Calculated properties

Within r2SCAN on r2SCAN+rVV10 geometries, a surface O atom (bonded to 2 Hf, and to N of the adsorbate; accepting an H bond from O; 0.2 Å below the adsorbate-free surface's top heavy atom) beside reacted NF3 (split into NO (with O from the slab, on O) and 3 × F (on Hf)) on hydroxylated monoclinic HfO2(001), with 7.6 bridging OH per nm² (coverage 0.95 per nm²) (remark: other products may be lower) is found to have a Bader effective charge of oxygen in the ground state of -0.94 e.